Compound	Symmetry	Functional	Result
paraelectric SbSI	#62	the Bethe-Salpeter equation for an X-ray absorption spectrum (on r2SCAN's bands)	cross-section at the first peak of the S K edge by the Bethe-Salpeter equation 0.44 Mb
(111) KLiSO₄ surface	#33	r2SCAN	surface energy 0.4 J/m2